Computed values

Q: What does r2SCAN+rVV10 give for Cs2OsO4Cl2 (space group C2)?
A: The E_f is -1.56 eV/atom.

Task: estimate the r2SCAN+U result for MnWO4 (space group F-43m).
Answer: largest atomic magnetic moment 4.04 μ_B, magnetic polarization J 0.00 T and energy advantage of parallel spin alignment over the best alternative arrangement -7 meV per magnetic atom
When MnWO4 (P2/c) is measured, the ordered moment is 4.42 μB (for Mn).

Q: What does DFT-PBE give for Li4TeI2 (space group P-42m)?
A: The average volume per atom is 39.9 A^3/atom.

Task: estimate the hybrid DFT (HSE06) result for KCuSc2S4 (space group Cmcm).
Answer: calculated smallest direct gap 1.88 eV

Q: What does DFT (r2SCAN) give for BaCaSiO4 (space group P3)?
A: The E_f is -3.28 eV/atom.

Q: What does DFT (r2SCAN) give for TiCrAl (space group Imma)?
A: The E_f is -0.19 eV/atom.

Task: estimate the a fit to the RPA's screening (on r2SCAN's bands) result for Ba2LuNbO6 (space group I4/m).
Answer: inverse screening length 1.43 Å⁻¹

Q: What does PBEsol+DMFT at 600 K with a fixed double counting give for alpha-MnAs (space group P63/mmc) (double counting: fixed, kelvin: 600)?
A: The magnetic-ion share of the DMFT DOS at the gap edge where that share is smaller (0 if gapless or if a wide band sets the gap) is 0.0 % and the DMFT lasting moment m averaged over the Mn sites is 3.2 μ_B.

Q: What does DFT-PBE give for Mn2BS4 (space group Fd-3m)?
A: The E_f is -0.39 eV/atom.

Task: estimate the DFT-PBE result for Mg5Be2B12 (space group P6/mmm).
Answer: ρ_calc 2.50 g/cc, energy of cohesion 4.81 eV/atom and Fermi-level density of states 0.23 per eV per atom

Q: What does DFT-PBE give for BaGd2PdO5 (space group P4/mbm)?
A: The magnetic moment is 0.00 μB/atom.

Q: What does DFT-PBE give for Al2VO4 (space group Imma)?
A: The average volume per atom is 10.1 A^3/atom.